At the HSE06 level, Ca$_2$PtGaO$_6$ [R$\bar{3}$] (under an applied pressure of 4 GPa) (remark: without LO-TO splitting) shows a highest zone-center phonon frequency of 789 cm-1.
At the PET-MAD-S 1.6 (machine-learned potential) level, Li$_2$AuAs [Cmcm] shows a lowest optical phonon at the zone centre (negative if imaginary) of -46.09 cm⁻¹.
At the r²SCAN level, Be$_2$CdZn$_2$Te$_5$ [I$\bar{4}$m2] shows a volume of 27.3 Å³/atom.
According to r²SCAN, Sr$_6$AlFeO$_2$ [Fm$\bar{3}$m] (-1% strain applied along the [111] axis) (remark: doubtful) has a lowest optical phonon at the zone centre (negative if imaginary) of -33.17 cm⁻¹.
According to r²SCAN, YNiCdSi$_2$ [I$\bar{4}$m2] (at the lattice parameters of YNiZnSi$_2$) has a lowest optical phonon at the zone centre (negative if imaginary) of 122.6 cm⁻¹.
According to PET-OMat-S (machine-learned potential), MgZn2SSe2 [P3m1] (on the lattice of MgCd2SSe2) (remark: without LO-TO splitting) has a highest zone-center phonon frequency of 320 cm-1.
At the PET-OMat-S+D3(BJ) (machine-learned potential) level, 1T-HfSe2 [P-3m1] (at 1.5 GPa) shows a volume of 23.4 Å³/atom.
According to PET-MAD-S 1.6 (machine-learned potential), Ta$_2$Nb$_2$CN [P$\bar{3}$m1] has a bulk modulus of 229 GPa.
At the N12 level, Pb2CGe [P63mc] shows a density of states within about 0.2 eV of the Fermi level of 0.369 states/eV per atom.
According to r²SCAN, CrCuBaAs₂ [#119] has a computed band gap of 0.00 eV.
According to revTPSS, Ta$_2$MnRu [Fm$\bar{3}$m] has a density of states within about 0.2 eV of the Fermi level of 0.864 states/eV per atom and a mean Fermi velocity of 3.107 10⁵ m/s.
According to EV93, Cd$_2$SnO$_4$ [C2/m] (remark: doubtful) has a mean electronic relative permittivity of 4.840 and a long-wavelength refractive index (mean over directions) of 2.200.
At the r²SCAN level, FeCu$_2$Ga$_4$ [I4/mmm] (biaxial ε$_∥$ = -3%, (100) plane) shows a lattice constant c of 11.60 Å, a density of 8.233 g/cm³, a mean distance to the nearest neighbour of 2.401 Å, a shortest distance from Ga to its first shell of neighbours of 2.358 Å, a longest distance from Ga to its first shell of neighbours of 2.836 Å and a strain normal to the (100) plane of 2.111 %.
At the PET-OMAD-S (machine-learned potential) level, MgSnCu3Ag [R3m] shows a volume of 15.3 Å³/atom.
At the B1WC level, Bi$_6$WO$_{12}$ [R$\bar{3}$] ([1$\bar{1}$00], [11$\bar{2}$0] shear strain component = +1.5%) shows a computed band gap of 3.41 eV.
According to optPBE-vdW, Hg$_3$GeSe$_4$ [C2] (remark: doubtful: it relaxed to a cell whose proportions differ from the given one's by over 8%) has a lowest optical phonon at the zone centre (negative if imaginary) of 22.90 cm⁻¹.